Q: What does r2SCAN+rVV10//rev-vdW-DF2 give for the reaction Ni(Cp)* → Ni* + (Cp)* on Ni(111) (remark: the same calculation in rev-vdW-DF2 missed its lab check)?
A: The activation barrier relative to the adsorbed reactant is 0.49 eV.

Q: What does optB88-vdW//rev-vdW-DF2 give for the reaction (EtCp)* → cyclo[C(CHCH3)CHCHCHCH]* + H* on Al/Ni-terminated NiAl(110) (remark: the same calculation in rev-vdW-DF2 missed its lab check)?
A: The activation barrier relative to the adsorbed reactant is 0.84 eV.